Calculated properties

cubic B6Sr (space group Pm-3m, cubic) | Meep, on r2SCAN | wire grid polarizer contrast ratio at 365 nm 16.3 dB | wire-grid transmittance T at λ = 365 nm 74 %
tetragonal LaMn2Si2 (space group I4/mmm, tetragonal) | Meep, on r2SCAN | wire grid polarizer contrast ratio at 365 nm 27.2 dB | wire-grid transmittance T at λ = 365 nm 65 %